Computed values

Formula	Case	Theory	Remark	Mean length of the stretching bonds [Å]
alpha-cristobalite SiO2 (101) surface carrying 4.9 × 10¹⁴ single silanols/cm²	band of the antisymmetric C-H stretch of CH3 bonded to N (the lower in wavenumber of 2 such; one mode per cell) at the reacting site after the step O-HfCl3* + MeNH2 → O-HfCl2(NHMe)* + HCl (earlier: HfCl4 binds at O-H and loses Cl as HCl), cell area 1.6 nm²	rev-vdW-DF2	the product may have lower forms	1.103
β-Si3N4(0001) with 6.0 NH2 and 6.0 NH per nm²	band of the antisymmetric N-H stretch of weakly hydrogen-bonded NH2 bonded to Hf and Si (one mode per cell) at the reacting site after the step N-H* + HfBr4 → N-HfBr3* + HBr, 1.5 nm² cell	PBEsol	the product may have lower forms	1.027